When the band of the symmetric C-H stretch of CH3 bonded to C (4 modes per cell) at the reacting site after the step O-SiMe3* + [AlMe2(OiPr)]2 → O-Al2Me3(OiPr)2* + SiMe4 (earlier: SiMe3(NMe2) binds at O-H and loses NMe2 as HNMe2) on α-cristobalite SiO2(101) with a single-silanol density of 4.9 nm⁻² (1.6 nm² cell) is calculated with DFT-PBEsol (remark: the product may have lower forms), the mean bond distance of the stretching bonds is 1.104 Å.